According to HSE06 on r2SCAN geometries, an O atom (bonded to 1 In, 1 Ga and 1 Zn; 3.55 Å from the defect) at an O vacancy (charge 0; the missing O was bonded to 1 In, 1 Ga and 2 Zn; nearest metals In at 1.5 Å, Ga at 1.8 Å, Zn at 2.2 Å, Zn at 2.7 Å and Ga at 3.5 Å) in InGaZnO4 (amorphous, quench rate = 3 K/ps) (remark: such values missed their lab check; a learned potential made the glass; includes a lasting rearrangement of the glass) has a ¹⁷O quadrupole coupling C_Q (eQV_zz/h) of 4.45 MHz.